Crystal  Space group  Case  Method  Result  measured
AlGa2N4Sc  P-42m  under 4 GPa pressure  DFT-PBEsol  static dielectric constant 10.6  -
PbSnF2Br2  P4mm  -  DFT-r2SCAN  hole mass (harmonic mean over directions) 1.231 m_e  -
Al2C3Zr5  R-3m  -0.8% uniaxial deformation along [0001]  DFT-PBEsol  mean transverse strain 0.160 %  -
magnesium orthogermanate (Mg2GeO4)  P-3m1  -  DFT-r2SCAN  lattice constant a 5.981 Å; lattice constant c 4.940 Å; density 4.019 g/cm³; mean distance to the nearest neighbour 1.849 Å; shortest distance from O to its first shell of neighbours 1.736 Å; longest distance from O to its first shell of neighbours 1.783 Å  Mg2GeO4 (olivine, Pnma): density 4.018 g/cm³ (298 K)